With r2SCAN, we obtain for a (100)-oriented tetragonal Al3GaLa surface [I4mm, no. 107] (10.6-Å-thick slab) a calculated VBM–CBM gap of 0.00 eV.
Calculations on a (10-11) slab of Fe3Ga2 (≈8-Å-thick layer) with PBEsol yield a calculated VBM–CBM gap of 0.00 eV.
With r2SCAN, we obtain for the (010) surface of Pd6Cu5Ge [Cmmm] (18.9 Å film) a calculated VBM–CBM gap of 0.00 eV.
Calculations on a (110)-oriented tetragonal Al2AuTi3 surface [P4/mmm, no. 123] (8.0-Å-thick slab) with PBEsol yield a calculated VBM–CBM gap of 0.00 eV.
With HSE06, we obtain for the (110) surface of CaPtZn3 [Cmcm] (15.4 Å film) a calculated VBM–CBM gap of 0.00 eV.
Calculations on a (110)-oriented orthorhombic AsGaO4 surface [C2221, no. 20] (10.0-Å-thick slab) with HSE06 yield a calculated VBM–CBM gap of 4.94 eV.
With HSE06+D3, we obtain for a sheet of WMoSSe3 [P2/m] (1 layer) a calculated VBM–CBM gap of 2.08 eV.
With r2SCAN, we obtain for orthorhombic Nb2Ta2W5 [Immm, no. 71] a calculated VBM–CBM gap of 0.00 eV.
Calculations on a (100)-oriented monoclinic AgGa2La8 surface [C2/m, no. 12] (18.1-Å-thick slab) with PBEsol yield a calculated VBM–CBM gap of 0.00 eV.
Calculations on the (11-20) surface of ZrNiSi [P63mc] (8.0 Å film) with r2SCAN yield a calculated VBM–CBM gap of 0.00 eV.
Calculations on a (110) slab of Cr3Pd2 (ca. 8 Å thick, outermost chromium exchanged for tantalum) with vdW-DF-C09 yield a calculated VBM–CBM gap of 0.00 eV.
With HSE12, we obtain for BaTeSe2 [C2/c] a calculated VBM–CBM gap of 1.17 eV.